When [NbO(C2H3O2)(OH)3(H2O)]⁻(aq) (distorted octahedral, singlet, ligand bound by 1 carboxyl O; ligand, in any protonation state: acetate) is calculated with ωB97M-V/SMD//B3LYP-D4 with no outer waters, the WBI of the Nb–O bond to the ligand's carboxyl group is 0.39, the niobium–oxo Wiberg bond order (WBO) is 1.76, the lowest Wiberg index between niobium and a hydroxo ligand is 0.74, the highest WBI among the Nb–OH bonds is 0.77 and the WBI(Nb–OH₂) is 0.17.